First-principles data

chalcopyrite AgInS2 [I-42d] (-1.5% biaxial strain in the (001) plane) was studied in B3PW91, where its theoretical band gap equals 1.77 eV. Measurements on unstrained AgInS2 (chalcopyrite, I-42d) find a band gap of 1.87 eV (300 K).
Within HSE12s, TiIrCo2 [P4/mmm] is found to have a theoretical band gap of 0.00 eV.
Within HSEsol, TiVGe2Si2 [C2] is found to have a theoretical band gap of 0.00 eV.
Pt6In2N [Fm-3m] was studied in HISS, where its theoretical band gap equals 0.00 eV.